Computed values

C₁₄H₁₈Ag₂Cl₄As₂ in C2/m by r2SCAN meta-GGA (remark: doubtful: it includes the strain energy of another functional's geometry) -> enthalpy of formation -0.1 eV/atom
In₆AsSb₅ in Pmmm by DFT (PBEsol) -> enthalpy of formation 0.1 eV/atom
intermetallic Ti₅Ga₃ in Cmmm by DFT (PBEsol) -> enthalpy of formation -0.4 eV/atom
TaMoSi (tantalum molybdenum silicide) in P-62m by DFT-LDA (remark: doubtful: it includes the strain energy of another functional's geometry) -> enthalpy of formation -0.6 eV/atom
Pb₃Zn₃Se₅Te in P3m1 by SevenNet-0 (machine-learned potential) -> enthalpy of formation -0.5 eV/atom
La3Pt7Pd2 in R-3m by PET-OMat-S (machine-learned potential) -> enthalpy of formation -1.0 eV/atom
GaAl4Sb5 in I-4m2 by vdW-DF-C09 (remark: doubtful: it includes the strain energy of another functional's geometry) -> enthalpy of formation -0.1 eV/atom
HfZrNbSb in I4/mmm by r2SCAN meta-GGA -> enthalpy of formation -0.4 eV/atom